When Os on Ti's site in rutile TiO2 (P42/mnm) (charge +4, atom: Ti with 6 O at 1.87 to 2.13 Å, 3.7 Å from the defect) is calculated with HSE06 ΔSCF on r2SCAN geometries (remark: such values missed their lab check, which had only other elements), the Ti 2p XPS chemical shift relative to the defect-free host is -0.12 eV.

When a Ti atom (bonded to 1 O at 1.84 Å and 5 N at 2.10 to 2.22 Å; bonded to the added O; in the electrode's outer plane) at interstitial O (1.8 Å into the amorphous SiO2 from the electrode's outer plane) in a stack of metal-insulator-metal stack (amorphous SiO₂, TiN(001) electrodes, O excess of 1.7 atoms/nm²) is calculated with PBEsol ΔSCF on r2SCAN geometries (remark: atoms' shifts narrowly missed their lab check; one small model of the interface), the EB(Ti 2p, with defect) − EB(Ti 2p, same atom without defect) is 0.53 eV, the initial-state contribution to the Ti 2p core-level shift relative to the same atom without the defect is 0.37 eV and the final-state relaxation contribution to the Ti 2p BE shift vs. the same atom with no defect is 0.16 eV.

We ran r2SCAN ΔSCF on the Y-Ti pair (Y_{Zr}–Ti_{Zr}) in monoclinic ZrO₂ (charge -1, atom: Ti with 7 O at 1.82 to 2.54 Å, part of the defect) (remark: such values missed their lab check, which had only other elements) and found that its Ti 2p core-level binding energy shift relative to substitutional Ti on the Zr site in charge state 0 is -0.24 eV, its initial-state term of ΔEB(Ti 2p) (reference: Ti on the Zr site, defect charge 0) is -0.35 eV and its final-state contribution to the Ti 2p core-level shift relative to Ti on the Zr site in charge state 0 is 0.11 eV.